Calculated properties

tetragonal KSr2Ca2Ta3S12 [I-42d] was studied in an independent-particle absorption spectrum (r²SCAN, shifted to HSE06's gap), where its birefringence at 589 nm equals 0.051, its refractive index at 589 nm equals 2.29 and its computed height of the onset of absorption above the band gap equals 0.05 eV.